Calculated properties

According to HSE06-D3(BJ) on r²SCAN+rVV10 geometries, the antiparallel MgCl2 (top)/ZrS2 (bottom) bilayer during a lateral shift from AbC AcB to AbC BaC stacking (registry given bottom first, anions in caps, strained to a shared lattice constant a) (remark: not checked against measurements) has a change in electrostatic potential difference across the slab (vacuum above minus vacuum below) of 0.1 mV and a switchable out-of-plane polarization P_2D (half the absolute change in dipole per area) of 0.001 pC/m.

At the DFT-LDA level, an antiparallel bilayer of CdI2-type ZnBr2 on ZrSe2 sliding from AbC AcB to AbC BaC stacking (registry given bottom first, anions in caps, strained to a shared lattice constant a) (remark: not checked against measurements; rough, as the gap is nearly or fully closed) shows a change in electrostatic potential difference across the slab (vacuum above minus vacuum below) of -122.0 mV, a switchable out-of-plane polarization P_2D (half the absolute change in dipole per area) of 0.540 pC/m, a sliding barrier out of AbC AcB stacking of 21.37 meV per unit cell, an energy barrier per unit area for interlayer sliding away from AbC AcB stacking of 1.817 meV Å⁻², a sliding barrier out of AbC BaC stacking of 5.26 meV per unit cell and a peak shear stress τ_max, sliding from the AbC AcB stacking of 373 MPa.